First-principles data

## InGaZnO4 in a low-density amorphous state at 5.53 g/cm³, O atom (bonded to 2 Ga and 1 Zn at 1.84 to 1.89 Å), sample 7, generated by quenching, no defect introduced
LAK on r2SCAN geometries results
remark: such values missed their lab check; a learned potential made the glass
quadrupole coupling C_Q of ¹⁷O: 4.89 MHz